First-principles data

r2SCAN+rVV10 predicts that magnesium indium sulfide (MgIn2S4) (#156) has a density of 3.82 g/cm³, a formation energy ΔE_cp relative to the most competing phases of 91 meV/atom and a cohesion energy of 3.74 eV/atom. Experiment gives MgIn2S4 (spinel, Fd-3m) a density of 4.132 g/cm³ (X-ray density). rev-vdW-DF2 predicts that LuHS2 (#36) has a density of 4.62 g/cm³ and a formation energy ΔE_cp relative to the most competing phases of 26 meV/atom. PBE gives Cs2BrCl (Cmmm) a density of 1.89 g/cm³, a formation energy ΔE_cp relative to the most competing phases of 63 meV/atom and a cohesion energy of 2.91 eV/atom. r²SCAN gives Sn2PtS6 (#162) a density of 4.88 g/cm³ and a cohesion energy of 3.84 eV/atom. r²SCAN gives Lu4Pr2O9 (#8) a density of 8.85 g/cm³ and a formation energy ΔE_cp relative to the most competing phases of 45 meV/atom. r2SCAN+D4 predicts that thorium nitride chloride (ThNCl) (#129) has a density of 8.07 g/cm³ and a formation energy ΔE_cp relative to the most competing phases of -323 meV/atom. r2SCAN+rVV10 predicts that thallium antimony telluride (TlSbTe2) (#166) has a density of 7.25 g/cm³, a formation energy ΔE_cp relative to the most competing phases of -24 meV/atom and a cohesion energy of 2.78 eV/atom. When it is measured, the density is 7.34 g/cm³ (X-ray density). r2SCAN+U predicts that strontium manganite (SrMnO3) (#166) has a density of 4.57 g/cm³. r2SCAN+U predicts that iron(II) oxide (FeO) (#223) has a density of 3.86 g/cm³ and a formation energy ΔE_cp relative to the most competing phases of 163 meV/atom. Measurements on FeO (Fm-3m) find a density of 5.74 g/cm³. r2SCAN+rVV10 predicts that Ni2Th2I (#194) has a density of 9.35 g/cm³, a formation energy ΔE_cp relative to the most competing phases of 30 meV/atom, a cohesion energy of 5.44 eV/atom and an electronic DOS g(E_F) of 0.67 per eV per atom. r²SCAN predicts that Rh3Zr5 (#193) has a density of 8.26 g/cm³, a formation energy ΔE_cp relative to the most competing phases of 14 meV/atom, a cohesion energy of 6.24 eV/atom and an electronic DOS g(E_F) of 0.84 per eV per atom. r²SCAN gives Lu12Ni2Sn3 (I4/mmm) a density of 9.98 g/cm³, a formation energy ΔE_cp relative to the most competing phases of 54 meV/atom, a cohesion energy of 4.59 eV/atom and an electronic DOS g(E_F) of 0.49 per eV per atom. r²SCAN predicts that platinum dialuminide (PtAl2) (#62) has a density of 8.93 g/cm³, a formation energy ΔE_cp relative to the most competing phases of 102 meV/atom, a cohesion energy of 5.15 eV/atom and an electronic DOS g(E_F) of 0.27 per eV per atom. In experiments on PtAl2 (Fm-3m), the density is 7.963 g/cm³ (X-ray). r²SCAN gives Au3Ga (Cmcm) a density of 15.46 g/cm³, a cohesion energy of 3.32 eV/atom and an electronic DOS g(E_F) of 0.349 per eV per atom. r²SCAN gives Sr2Sb2O3Se2 (#5) a density of 5.20 g/cm³, a formation energy ΔE_cp relative to the most competing phases of 61 meV/atom and a cohesion energy of 4.30 eV/atom. PBE predicts that CaGeSi (Cmcm) has a density of 3.39 g/cm³, a formation energy ΔE_cp relative to the most competing phases of 192 meV/atom, a cohesion energy of 3.65 eV/atom and an electronic DOS g(E_F) of 0.48 per eV per atom.